DFT results

With r2SCAN+rVV10, we obtain for the (010) surface of Hg4SeS3 (space group Pmn21) (ending in Hg2S2 over Hg2SeS) a tensile surface stress averaged over directions of 0.0 N/m. With r2SCAN+rVV10, we obtain for SrCeBr₆ (space group C2/c) an exfoliation energy of 9.3 meV/Å², an exfoliation energy of 56 meV/atom, a layer ionisation energy of 7.90 eV and a layer electron affinity of 6.29 eV. With r2SCAN with HSE06 band edges, we obtain for a sulfur-on-aluminum antisite defect in Ag₂AlBS₄ (space group I-4) (remark: further charges may be stable) a transition level above valence band (0/-1) of 1.05 eV, a transition level below conduction band (0/-1) of 2.18 eV, a transition level above valence band (-1/-3) of 2.08 eV and a transition level below conduction band (-1/-3) of 1.15 eV. Calculations on the gallium self-interstitial in chalcopyrite In₀.₅Ga₀.₅P with r2SCAN with HSE06 band edges (remark: further charges may be stable) yield a zero phonon line (electron capture at charge +2) of 1.41 eV, a relaxation energy (electron capture at charge +2) of 0.10 eV, an emission peak if radiative (electron capture at charge +2) of 1.32 eV and an emission width at 300 K (electron capture at charge +2) of 0.17 eV. Calculations on a zinc vacancy in Cu₂ZnGeSe₂S₂ (space group Pmn2₁) (growth conditions most conducive to defect formation) with r2SCAN with HSE06 band edges yield a formation energy with Fermi level in mid gap of 0.86 eV. With DD-RSH-CAM, we obtain for N on O's site in Ag2VO2(AsO4) (space group P-1) (site 2i at 0.4 0.62 0.31) a transition level above valence band (+1/0) of 1.11 eV, a transition level below conduction band (+1/0) of 3.12 eV, a transition level above valence band (0/-1) of 2.31 eV and a transition level below conduction band (0/-1) of 1.92 eV. With DFT (r2SCAN), we obtain for a self-trapped hole polaron in half-Heusler ScNiSb (remark: no self-trapped carrier was found) a trapping energy of 0.00 eV. With DFT (r2SCAN), we obtain for a random mixed crystal of Ga₀.₆₂₅Fe₀.₃₇₅P (space group F-43m) a formation energy of -0.2 eV per atom. With DFT (r2SCAN), we obtain for V₃Zn₂(0 0 1) surface (space group I4/mmm) (V termination above V and, on the other side, Zn termination above V and Zn) a mean surface energy of 2.12 J/m² and a mean tensile surface stress averaged over directions of 1.4 N/m. With r2SCAN with HSE06 band edges, we obtain for tungsten at the tantalum position in M-type yttrium tantalate (remark: further charges may be stable) a unpaired electrons (charge +1) of 0.00, a unpaired electrons (charge 0) of 1, a unpaired electrons (charge -1) of 2 and a unpaired electrons (charge -3) of 0.00. With DFT (r2SCAN), we obtain for Ba₃Sc₂WO₉(10-10) surface (space group P-3m1) (a half layer of O termination above BaSc, from the bulk band edges) an ionization energy of 6.3 eV. With DFT (r2SCAN), we obtain for RhIr₃(0 0 1) surface (space group I4/mmm) (2 Ir termination above RhIr) a work function of 5.6 eV. Calculations on Hf₃NbAl₈(10-11) surface (space group R3m) (a half layer of Al termination above Hf, 3 Al and Nb) with DFT (r2SCAN) yield a work function of 4.1 eV. Calculations on MnSb₂F₁₂(0 1 0) surface (space group P-1) (a half layer of F termination above Sb, a half layer of F and Mn) with r2SCAN+U+rVV10 yield a moment within spheres of topmost atoms (Mn) of 4.24 μB. With DFT (r2SCAN), we obtain for Sc₂Co(2 1 1) surface (space group I4/mcm) (Co termination above Sc) a moment within spheres of topmost atoms (Co) of 0.03 μB. Calculations on a single tin impurity atom in chalcopyrite copper indium diselenide (space group I-42d) with DFT (r2SCAN) (remark: it replaces In; with a chemical potential of -1.78 eV for the replaced atom) yield a heat of solution from its element of -0.36 eV. With r2SCAN with HSE06 band edges, we obtain for aluminum at the titanium position in Ti₃Sn₇O₂₀ (space group Cmmm) (Wyckoff position 2a (0, 0, 0)) (remark: further charges may be stable) a zero phonon line (electron capture at charge 0) of 2.85 eV, a relaxation energy (electron capture at charge 0) of 1.05 eV, a mean phonon energy (electron capture at charge 0) of 62 meV, a lower bound on the Huang Rhys factor (electron capture at charge 0) of 16.9, a classical barrier to nonradiative capture (electron capture at charge 0) of 0.77 eV and an emission peak if radiative (electron capture at charge 0) of 1.80 eV. With r2SCAN with HSE06 band edges, we obtain for carbon at the nitrogen position in Sr₃P₆O₆N₈ (space group P-3) (Wyckoff 2d, x = 1/3, y = 2/3, z = 0.58) (remark: further charges may be stable) a unpaired electrons (charge 0) of 1 and a unpaired electrons (charge -1) of 0.00. Calculations on Cu₃Al(0 1 0) surface (space group Pmmn) (a half layer of CuAl termination above 2 Cu) with DFT (r2SCAN) yield a work function of 4.5 eV. Calculations on half-Heusler ScPtSb(1 1 0) surface (space group F-43m) (ScPtSb termination above ScPtSb) with DFT (r2SCAN) yield a filled surface states above valence top of 0.11 eV, an empty surface states below conduction bottom of 0.48 eV and a tensile surface stress averaged over directions of 1.3 N/m. Calculations on a neutral Ga vacancy in In7GaP8 (space group F-43m) (Ga-rich) with r2SCAN+rVV10 yield a unrelaxed formation energy of 4.92 eV. Calculations on Cu vacancy in CuHg2AlS4 (space group I-4) with hybrid DFT (HSE06) yield a transition level above valence band (0/-1) of 0.05 eV and a transition level below conduction band (0/-1) of 1.29 eV. With DFT (r2SCAN), we obtain for the (10-10) surface of Sc6O (space group P-31m) (ending in 2 Sc over Sc2O) a work function of 3.2 eV. Calculations on the (0001) surface of Y8C3O (space group R-3m) (ending in 4 Y over C3O) with r2SCAN+rVV10 yield a surface energy of 1.1 J/m². With PBE0, we obtain for an oxygen vacancy neighboring aluminum at the hafnium position in HfO₂ (hafnium oxide) (space group Pca2₁) a binding energy (positive if they attract) (Al_Hf(0) + v_O(+2) → Al_Hf–v_O(+2)) of 0.88 eV, a binding energy (positive if they attract) (Al_Hf(-1) + v_O(+2) → Al_Hf–v_O(+1)) of 1.24 eV, a binding energy (positive if they attract) (Al_Hf(-1) + v_O(+1) → Al_Hf–v_O(0)) of 0.85 eV and a binding energy (positive if they attract) (Al_Hf(-1) + v_O(0) → Al_Hf–v_O(-1)) of 0.31 eV. With hybrid DFT (HSE06), we obtain for a zirconium vacancy neighboring titanium at the zirconium position in monoclinic zirconia (remark: some electrons of Ti_Zr–v_Zr(-5) may be the host's own; Ti_Zr–v_Zr(-5) may not be converged; Ti_Zr–v_Zr can rearrange into a lower defect; shallow levels aren't counted) a lowest stable charge of -5 e. Calculations on hydrogen at an interstitial site in PtO₂N₂ (space group R-3m) with hybrid DFT (HSE06) yield a transition level above valence band (+1/0) of 2.15 eV, a transition level below conduction band (+1/0) of 1.20 eV, a transition level above valence band (0/-1) of 2.52 eV and a transition level below conduction band (0/-1) of 0.83 eV. Calculations on a gallium vacancy in Cu₂Ga₂Te₃S (space group C2) with r2SCAN+rVV10 with HSE06 band edges (remark: further charges may be stable) yield a transition level above valence band (0/-1) of 0.04 eV, a transition level below conduction band (0/-1) of 1.44 eV, a transition level above valence band (-1/-2) of 0.36 eV, a transition level below conduction band (-1/-2) of 1.12 eV, a transition level above valence band (-2/-3) of 0.67 eV and a transition level below conduction band (-2/-3) of 0.81 eV. With DD-RSH-CAM, we obtain for fluorine at the oxygen position in Pd(IO₃)₂ (palladium iodate) (space group Pbca) (8c site (0.24, 0.72, 0.29)) a transition level above valence band (+1/0) of 2.26 eV, a transition level below conduction band (+1/0) of 2.04 eV, a transition level above valence band (0/-1) of 2.48 eV and a transition level below conduction band (0/-1) of 1.83 eV. Calculations on orthorhombic LaTiO3 (space group Pnma) with DFT (r2SCAN) yield a nearest neighbours (Ti–O) of 2.01 Å and a nearest neighbours (La–O) of 2.43 Å. Calculations on lithium at the magnesium position in Mg₂VN₃ (space group Cmc2₁) (growth conditions most conducive to defect formation) with r2SCAN with HSE06 band edges (remark: further charges may be stable) yield a formation energy with Fermi level in mid gap of 1.44 eV. With r2SCAN+rVV10, we obtain for a self-trapped electron in RhTe6I3 (space group R-3c) (remark: no self-trapped carrier was found) a trapping energy of 0.00 eV.